Computed values

1. Au2IrMg5 in Pbam: r2SCAN meta-GGA interband ε2 at 0.5 eV 86, interband ε2 at 0.75 eV 69, interband ε2 at 1 eV 66, interband ε2 at 1.25 eV 43, interband ε2 at 1.5 eV 31, interband ε2 at 2 eV 20
2. LuNa3Si2O7 in P6_3/m: r2SCAN meta-GGA mn* parallel to the (001) plane 0.52 mₑ, electron effective mass along c 0.51 mₑ
3. PtRhNiZr in Pmmm: r2SCAN meta-GGA net magnetization 0.15 μB/atom
4. C6H4Cl8N2P4 in P2_1/c: r²SCAN+rVV10 energy above the convex hull 158 meV/atom, cohesive energy per atom 4.14 eV per atom, calculated density 1.94 g/cm^3
5. CdCuLiF6 in P-31c: r2SCAN meta-GGA effective mass of holes in the a–b plane 6.5 mₑ, hole effective mass along the c axis 6.1 mₑ
6. Zn2Ca2BaSi2 in R-3m: r2SCAN meta-GGA magnitude of the Ca quadrupole coupling constant 2.06 MHz, highest pure quadrupole resonance frequency of calcium 0.441 MHz, electric field gradient (EFG) Vzz at zinc nuclei 5.20 ×10²¹ V/m², asymmetry parameter η of the Zn EFG tensor 0.00, magnitude of the Zn quadrupole coupling constant 15.3 MHz, highest pure quadrupole resonance frequency of zinc 4.60 MHz
7. NpBa2Rb3Se6 in C2/m: r²SCAN+rVV10 mean Rb Bader volume 30.2 Å³, mean Ba Bader volume 28.5 Å³, mean Np Bader volume 20.0 Å³, mean Se Bader volume 42.3 Å³
8. Sn3Zn8Ca3 in Immm: r2SCAN meta-GGA Zn–Zn nearest-neighbor distance 2.48 angstrom, NN Zn–Sn separation 2.68 angstrom, NN Ca–Zn separation 3.11 angstrom, Sn–Sn nearest-neighbor distance 3.18 angstrom